Calculated properties

Crystal, Space group, Case, Theory, Remark, Result
HfZrO4, Pc, "C on O's site next to interstitial H, polar orthorhombic phase, Hf and Zr in alternate (001) planes, charge +1, at a 3-fold site of O, C1 symmetry, local vibrational mode: the 4th highest of 4, a bend or wag of H across its bond to C", r2SCAN meta-GGA, "its lab check passed, but had no case like this; the structure may be metastable in r2SCAN; may lie within the host's longitudinal optical band", harmonic wavenumber 798 cm-1
low-density a-InGaZnO4 model with ρ = 4.75 g·cm⁻³, -, "O atom (bonded to 1 In, 1 Ga and 2 Zn; 3.84 Å from the defect) at interstitial H (charge +1; as a hydroxyl; nearest metals Ga at 2.5 Å, In at 2.8 Å, In at 2.9 Å, In at 3.0 Å and In at 3.0 Å)", r2SCAN meta-GGA, "not checked against measurements; a learned potential made the glass; includes a lasting rearrangement of the glass; without the cell's charged background, about 0.2 eV higher per unit of positive charge; with the core hole its sign may differ", initial-state O 1s binding-energy shift (relative to its element's mean in the defect-free film) 0.69 eV; initial-state O 1s binding-energy shift (relative to the same atom without the defect) 0.54 eV
a-Si3N4 with 4.3 NH2/nm² and 4.3 NH/nm², -, "Hf atom (bonded to 4 Br, and to 2 N of the surface) of intact adsorbed HfBr4, adsorbed at an areal density of 0.86/nm²", r2SCAN on r2SCAN+rVV10 geometries, "one small patch, and a learned potential made the glass; the surface is metastable, as it has a lower form; at best metastable, as a reacted form is lower; less sure, as electrons probably drifted into a level that the hole pulls down", "Bader charge of Hf (with the core hole, counting its charge) 2.20 e; adsorbate's gain of Bader electrons with the core hole (which overstates the charge transfer) 0.34"
α-quartz SiO2, -, "germanium–fluorine complex (Ge_Si–F_O), charge 0, C1 symmetry, local vibrational mode: the only one, mainly a stretch of Si-F, in a phonon gap", r2SCAN meta-GGA, "its lab check passed, but had no case like this", harmonic wavenumber 947 cm-1; harmonic wavenumber (³⁰Si in place of ²⁸Si at a Si 1.57 Å from the defect's F) 933 cm-1